r2SCAN meta-GGA gives TiVGaN (P-3m1) a phonon-limited resistivity at 300 K along the best direction in r2SCAN, with any correction for spin-orbit coupling of 19.88 μΩ cm.
r2SCAN meta-GGA predicts that CaNi2GeAs (I4mm) has a phonon-limited resistivity at 300 K along the best direction in r2SCAN, with any correction for spin-orbit coupling of 22.81 μΩ cm.
r2SCAN meta-GGA predicts that AlTi4N3 (P63/mmc) has a phonon-limited resistivity at 300 K along the best direction in r2SCAN, with any correction for spin-orbit coupling of 43.95 μΩ cm.
r2SCAN meta-GGA predicts that Sc3SiSe2 (C2/c) has a phonon-limited resistivity at 300 K along the best direction in r2SCAN, with any correction for spin-orbit coupling of 18.49 μΩ cm.
r2SCAN meta-GGA predicts that TmPdGa (Pnma) has a phonon-limited resistivity at 300 K along the best direction in r2SCAN, with any correction for spin-orbit coupling of 28.64 μΩ cm.
r2SCAN meta-GGA predicts that LaIn4 (Imma) has a phonon-limited resistivity at 300 K along the best direction in r2SCAN, with any correction for spin-orbit coupling of 30.09 μΩ cm.
r2SCAN meta-GGA predicts that Zr4SiC3 (P6_3/mmc) has a phonon-limited resistivity at 300 K along the best direction in r2SCAN, with any correction for spin-orbit coupling of 28.11 μΩ cm.
r2SCAN meta-GGA predicts that Zr4CuO2 (Cmcm) has a phonon-limited resistivity at 300 K along the best direction in r2SCAN, with any correction for spin-orbit coupling of 40.51 μΩ cm.
r2SCAN meta-GGA predicts that CoCuAl3 (P3m1) (spin-orbit: if heavy) has a phonon-limited resistivity at 300 K along the best direction in r2SCAN, with any correction for spin-orbit coupling of 5.78 μΩ cm, a ratio of the highest to the lowest resistivity by direction in r2SCAN, with any correction for spin-orbit coupling of 1.63, a phonon-limited resistivity at 77 K by Ziman's formula in r2SCAN, with any correction for spin-orbit coupling of 0.52 μΩ cm, a rise of the phonon-limited resistivity with temperature at 300 K of 0.414 % per K, a Drude lifetime of the electrons at 300 K in r2SCAN, with any correction for spin-orbit coupling of 32.9 fs and a plasma energy in r2SCAN, with any correction for spin-orbit coupling of 4.74 eV.
r2SCAN meta-GGA gives Zr4CuP (P4/mcc) a phonon-limited resistivity at 300 K along the best direction in r2SCAN, with any correction for spin-orbit coupling of 42.93 μΩ cm.
r2SCAN meta-GGA predicts that NbMo2C2 (R-3m) has a phonon-limited resistivity at 300 K along the best direction in r2SCAN, with any correction for spin-orbit coupling of 22.62 μΩ cm.
r2SCAN meta-GGA gives ZrTiN2 (P4/mmm) a phonon-limited resistivity at 300 K along the best direction in r2SCAN, with any correction for spin-orbit coupling of 22.09 μΩ cm.